formula & symmetry & functional & result \\
\hline
Ga2Al2PSb3 & Amm2 & PBEsol & compression modulus 58 GPa \\
trigonal ordered In0.25Ga0.5Al0.25P & P3m1 & HSEsol & computed bandgap 1.80 eV \\
TaVC & Cm & SCAN+rVV10 & ΔE_f -0.54 eV/atom \\
orthorhombic ordered Cd0.5Mg0.5S0.25Se0.75 & Amm2 & HSE06 & computed bandgap 2.49 eV \\